Co2Ta4C in #227 by r2SCAN -> calculated density 14.46 g/cc, energy relative to the most stable decomposition products 24 meV per atom, E_coh per atom 7.33 eV per atom, N(E_F) 0.59 per eV per atom
LiCa3Ni in Pnma by r2SCAN -> calculated density 2.14 g/cc, energy relative to the most stable decomposition products 70 meV per atom, E_coh per atom 2.48 eV per atom, N(E_F) 0.55 per eV per atom
CdAuCe in #189 by r2SCAN -> calculated density 10.13 g/cc, energy relative to the most stable decomposition products -47 meV per atom, E_coh per atom 3.49 eV per atom, N(E_F) 0.85 per eV per atom
Ti4Ca4O11 in #1 by r2SCAN+U -> calculated density 3.87 g/cc, energy relative to the most stable decomposition products 72 meV per atom
NdSb3Te6 in #166 by HSE06+D3 -> calculated density 6.67 g/cc, energy relative to the most stable decomposition products 66 meV per atom
CePbBa2O6 in #148 by r2SCAN+rVV10 -> calculated density 7.33 g/cc, energy relative to the most stable decomposition products -11 meV per atom, E_coh per atom 5.66 eV per atom
VTiO3 in #161 by r2SCAN -> calculated density 4.77 g/cc, energy relative to the most stable decomposition products -24 meV per atom, E_coh per atom 6.56 eV per atom
Ga2VO4 in P4122 by r2SCAN+U -> calculated density 5.79 g/cc, energy relative to the most stable decomposition products 35 meV per atom
SrPtAs in P213 by r2SCAN+rVV10 -> calculated density 8.40 g/cc, energy relative to the most stable decomposition products 52 meV per atom, E_coh per atom 4.81 eV per atom, N(E_F) 0.16 per eV per atom
MgCaBaAs2 in #36 by r2SCAN+rVV10 -> calculated density 4.18 g/cc, energy relative to the most stable decomposition products -34 meV per atom, E_coh per atom 3.79 eV per atom
BiYTe3 in #160 by r2SCAN+rVV10 -> calculated density 6.55 g/cc, energy relative to the most stable decomposition products 26 meV per atom, E_coh per atom 3.83 eV per atom; vs lab value: BiYTe3 (Bi2Te2S type, R-3m): density 6.78 g/cm³ (directly measured density)
Ag2LiAsSe4 in #121 by r2SCAN+rVV10 -> calculated density 5.04 g/cc, E_coh per atom 3.04 eV per atom